Computed values

HSE06 run on GaN (gallium nitride), manganese-zinc pair (MnGa–ZnGa), charge 0, spin 3/2, about Cs symmetry finished: total spin population on the Ga atoms = 0.10 electrons, total spin population on the Mn atoms = 3.10 electrons, total spin population on the N atoms = -0.20 electrons, total spin population on the Zn atoms = 0.00 electrons
r²SCAN+rVV10//rev-vdW-DF2 run on adsorbed AlF3 on Rh(100) (remark: the same calculation in rev-vdW-DF2 missed its lab check on binding energies) finished: Gibbs adsorption energy within the harmonic approximation at 200 °C and 10 Pa = -0.56 eV, Gibbs adsorption energy within the harmonic approximation at 300 °C and 10 Pa = -0.33 eV, Gibbs adsorption energy within the harmonic approximation at 400 °C and 10 Pa = -0.10 eV
transition-state theory on r²SCAN+rVV10 run on α-cristobalite SiO2(101), θ(F) = 4.9 nm⁻², ligand transfer F* + B(CH3)3 → CH3* + BF(CH3)2, which hands CH3 to a top Si atom (originally bonded to 3 O and 1 F), 1.63 nm² cell (remark: this method missed its lab check on barriers) finished: log10 of the rate per empty site in s⁻¹ for gas-phase reactant at 1 Torr crossing the barrier at 150 °C = -19.6, log10 of the rate per empty site in s⁻¹ for gas-phase reactant at 1 Torr crossing the barrier at 250 °C = -16.0, log10 of the rate per empty site in s⁻¹ for gas-phase reactant at 1 Torr crossing the barrier at 350 °C = -13.5, log10 of the rate coefficient in s⁻¹ for crossing the activation barrier from the adsorbed state, 150 °C = -11.5, log10 of the rate coefficient in s⁻¹ for crossing the activation barrier from the adsorbed state, 250 °C = -7.4, log10 of the rate coefficient in s⁻¹ for crossing the activation barrier from the adsorbed state, 350 °C = -4.6
r²SCAN+rVV10 run on W(110), with half a layer of O in threefold hollows (2×1), Si atom (in C3H9Si; bonded to 3 C, and to O of the surface) of reacted SiMe3Cl (split into C3H9Si (on O) and Cl (on W)), coverage 0.88 per nm² (remark: other products may be lower) finished: d_min(Si–C) = 1.85 Å, longest Si–C bond = 1.86 Å, Si–O(surf) bond length = 1.73 Å, height relative to the topmost heavy atom of the surface before adsorption = 2.0 Å
r²SCAN+rVV10 run on 5-atom Zn nanocluster on the (0001) face of 4H-SiC, with one hydrogen atom bound to each outermost silicon atom, lowest form found, unreacted with the surface (remark: this method missed its lab check; a larger cell may hold a lower, longer shape) finished: Eb = [n E_adatom/slab − E_cluster/slab − (n − 1) E_slab]/n = 0.35 eV, dissociation energy for loss of one atom as an isolated adatom = 0.36 eV, E/atom above the bulk metal = 1.24 eV, Eb = (E_slab + n E_atom − E_cluster/slab)/n = 0.44 eV, energy to split into supported clusters of 3 and 2 atoms = 0.98 eV
PBEsol ΔSCF on HSE06 geometries run on HfO2/SiO2 gate stack on Si(001), O atom (bonded to 1 Si at 1.69 Å and 2 Hf at 2.08 to 2.31 Å; 2.5 Å from the defect's centre; 0.2 Å into the amorphous SiO2 from the SiO2/HfO2 interface nearest the channel's upper face) at an O vacancy (charge 0; 2.1 Å into the amorphous SiO2 from the SiO2/HfO2 interface nearest the channel's upper face) in a stack (remark: atoms' shifts narrowly missed their lab check; one small model of the interface) finished: O 1s binding energy shift with respect to the same atom without the defect = -0.25 eV, initial-state O 1s binding energy shift relative to the same atom in the defect-free structure = -0.05 eV, O 1s chemical shift due to final-state effects, relative to the same atom in the defect-free system = -0.20 eV
optB88-vdW//rev-vdW-DF2 run on hydrogen transfer from adsorbed COH to the Si-terminated HfSi(210) surface (b < c < a setting) to form adsorbed CO (remark: the same calculation in rev-vdW-DF2 missed its lab check) finished: reaction barrier measured from the adsorbed reactant = 0.64 eV
HSE06 run on Ga dangling bond (backed by three N) with the Ga replaced by Ge, near the interface of Si3N4 on the polar faces of Al0.25Ga0.75N, 0.6 Å into the Al0.25Ga0.75N from interface 1, the metal face, (0001), of Al0.25Ga0.75N against Si3N4 (remark: one site in one model; this method missed its lab check) finished: (+2/+1) charge transition level above the VBM of Al0.25Ga0.75N = 1.44 eV, (+1/0) charge transition level above the VBM of Al0.25Ga0.75N = 1.70 eV
LAK on r²SCAN geometries run on AlP (F-43m) with Te on 6.25% of the P sites (1.5×10²¹ cm⁻³), periodic array of neutral dopants, at the undoped r2SCAN lattice, no spin-orbit coupling (remark: not checked against measurements) finished: Fermi level position above the conduction band edge of the undoped host in the rigid-band approximation (RBA) at the same electron count = 0.477 eV, rigid-band DOS at EF of the host at the same n-type carrier concentration = 5.8e+21 per eV per cm³
harmonic transition-state theory on rev-vdW-DF2 run on the reaction AlH(CH3)2* → AlH(CH3)* + CH3* on Al-terminated θ-CuAl2(001) precovered with 1.1 iPr-amd per nm², 1.83 nm² cell, iPr-amd: N,N'-diisopropylacetamidinate (remark: this method missed its lab check on clean surfaces' barriers) finished: log10 of the forward rate coefficient in s⁻¹ at 200 °C = 9.2, log10 of the forward rate coefficient in s⁻¹ at 300 °C = 9.5, log10 of the forward rate coefficient in s⁻¹ at 400 °C = 9.7, log10 of the backward rate constant in site⁻¹ s⁻¹ at 300 °C and unit coverages = 8.4, log10 of the reactive sticking coefficient at 300 °C, neglecting site blocking by the layer = 0.0
ωB97M-V/SMD//B3LYP-D4 run on oxidative attack of H2O2 on the Zn–Se bond of the Zn(OH)(H2O)2–SeH cluster model of ZnSe in water, 3 further explicit waters, etchant at 1 mol/L, multistep oxidation (remark: this method missed its lab check; probably too high, as this functional overestimates saddles with a long O-O bond; the metal has fewer neighbors than in many solids, so may react far more easily than its film; the metal may hold too few waters; ωB97M-V's barriers on metals are below measured ones) finished: activation free energy at 25 °C (largest rise from the reactants or any earlier minimum) = 116.9 kJ mol⁻¹, log10 of the pseudo-first-order Eyring rate constant per bond in s⁻¹ at 25 °C and 1 mol/L etchant = -7.7
RPBE run on regular arsenic-arsenic bond near the interface of Al2O3 with the arsenic-terminated (001) face of GaAs, 1.5 Å into the GaAs from interface 2, the lower As-terminated (001) face of GaAs against Al2O3, total charge 0, reaction: As-As + H2O → As-OH + H-As (remark: one path at one site in one model; may include a change elsewhere in the stack; not checked against measurements) finished: IS energy referenced to the separated reactants, neutral site and gas-phase H2O = -0.34 eV, EFS relative to neutral site + H2O(g) = 0.79 eV
HSE06 on r²SCAN geometries run on Si (silicon) [Fd-3m, No. 227], substitutional Se on the Si site at the interstitial-type Frank partial dislocation, Burgers vector 1/3⟨111⟩, line along ⟨110⟩, fault plane (111), core structure: 5/7 ring, with every atom fourfold, one defect per 15.4 Å of line (remark: not checked against measurements) finished: thermodynamically stable defect charge state at the core, midgap Fermi level = 0.00 e, lowest-formation-energy charge state in the bulk crystal, EF at midgap = 1 e, (+2/+1) transition level above the bulk valence band maximum for the defect at the dislocation core = 0.23 eV, (+1/0) transition level above the bulk valence band maximum for the defect at the dislocation core = 0.30 eV, Fermi level above the bulk VBM at which the defect in the bulk changes between charge states +2 and +1 = 0.56 eV, Fermi level above the bulk VBM at which the defect in the bulk changes between charge states +1 and 0 = 0.92 eV
LC-ωPBE-D3(BJ)/SMD//B3LYP-D4 run on cluster-model (Si10, H-capped, (100)-like) edge SiHF-Si bond under oxidation by H2O2 with F⁻ in aqueous solution, 3 further explicit waters, etchant at 1 mol/L, its parts already together, multistep oxidation (remark: this method missed its lab check; B3LYP-D4 and ωB97M-V disagree, so the saddle may be misplaced) finished: activation free energy at 25 °C (largest rise from the reactants or any earlier minimum, on or off the pathway) = 89.9 kJ mol⁻¹, log10 of the reaction rate per bond in 1/s from the Eyring equation at 25 °C with the preassociated etchant complex at 1 M = -3.0
RPBE on r²SCAN geometries run on monolayer MoS2 with 1.4 F per nm² added, recoil ejection of F from the surface, kick along the outward normal to the F atom, which has 1 F-S bond to the surface and is outermost, 1.40 nm² cell at 0 K (remark: not checked against measurements) finished: unrelaxed binding energy of F (cost of removal as a neutral atom, all atoms fixed) = 2.23 eV
HISS run on interstitial O near the interface of HfO2 on Ge(001), 0.5 Å into the Ge from interface 1, the upper (001) face of Ge against HfO2, bonded to 2 Ge at charge +2, bonded to 1 Ge + 1 Hf at charge -2, Fermi level at the VBM of Ge, against O2 molecules (remark: one site in one model; the defect moves or rebonds away from this site; its depth differs with its charge; not checked against measurements) finished: defect formation energy in charge state -1 = -1.31 eV, defect formation energy in charge state -2 = -0.83 eV